Calculated properties

With r²SCAN, we obtain for Cr diffusing by the vacancy mechanism in Ti$_2$AlC [P6$_3$/mmc] (on the Al sublattice, in a pair with one Al vacancy) a chromium Bader net charge in the minimum-energy state of -0.58 e, a local magnetic moment on Cr in the most stable configuration of 3.50 μ_B, a ΔV$_{rel}$ (ground state) of 0.8 Å^3, a nearest chromium-titanium separation in the lowest-energy state of 2.88 Å and a nearest chromium-aluminum separation in the lowest-energy state of 2.98 Å.